Calculated properties

HSE06 hybrid DFT gives the complex formed by an interstitial H atom and Hf-site Mg (H_i–Mg_Hf) in HfO4Zr (space group No. 7) (net magnetization 1 μB (q = -2), 0 μB (q = -3)) (remark: one charge is never the lowest (negative U); the pair isn't bound at some charges; one vibration describes it poorly; the host also self-traps holes; such barriers missed their lab check, and real ones can be far lower) a classical hole capture barrier at charge -3 from the configuration coordinate diagram of 0.38 eV. r2SCAN meta-GGA predicts that Ga-site Au (Au_Ga) in β-Ga2O3 (space group No. 12) (6-coordinate Ga site, mean Ga–O bond length 2.00 Å, spin-only moments 1 μB (charge -1) and 0 μB (charge -2)) (remark: it has rearranged away from the named sites; one vibration describes it poorly; such barriers missed their lab check, and real ones can be far lower) has a classical electron trapping barrier from configuration-coordinate potential energy curves, defect charge -1 before capture of 0.56 eV.